## Ba-substituted perovskite SrTiO3 (4 Ba on Sr sites per 8 formula units), one quasi-random cell, (110) film clamped to the lattice of SrRuO3, space group Ama2
r²SCAN+rVV10 results
remark: not checked against measurements; functionals give different space groups; for one orientation of the dopants
effective coordination number of Ba: 11.9
largest displacement of Ba from its ideal site: 0.07 Å
mean bond length of Ti: 1.951 Å
shortest bond of Ti: 1.867 Å
effective coordination number of Ti: 5.7
largest displacement of Ti from its ideal site: 0.14 Å